{"compound": "Mo(110)-(2×1) with 0.5 ML of O in threefold hollow sites", "system": "surface Mo atom (bonded to 2 O and 10 Mo, and to O of the adsorbate; 1.0 Å below the adsorbate-free surface's top heavy atom) beside reacted Hf(OtBu)4 (split into C12H27HfO3 (on O) and C4H9O (on Mo)), coverage 0.55 per nm²", "method": "PBEsol ΔSCF on r2SCAN+rVV10 geometries", "remark": "its lab check passed, but had no case like this; other products may be lower", "EB(Mo 3d5/2) (EF = 0, calibrated to one experimental line) [eV]": 228.41, "Mo 3d5/2 relative binding energy (substrate line set to zero) [eV]": 0.52}
{"compound": "aminated monoclinic HfO2(001) (bridging NH2: 3.8 nm⁻², bridging OH: 3.8 nm⁻²)", "system": "Mo atom (bonded to 2 O and 2 Cl, and to O of the surface) of intact adsorbed MoO2Cl2, coverage 0.95 per nm²", "method": "r2SCAN ΔSCF on r2SCAN+rVV10 geometries", "remark": "its lab check passed, but had no case like this; the surface is metastable, as it has a lower form; its calibration, in a metal, may not carry over; less sure, as electrons probably drifted into a level that the hole pulls down; functionals disagree widely; less sure for a transition metal in a compound", "BE(Mo 3d5/2) relative to E_vac of the surface prior to adsorption (single-line experimental calibration) [eV]": 236.88}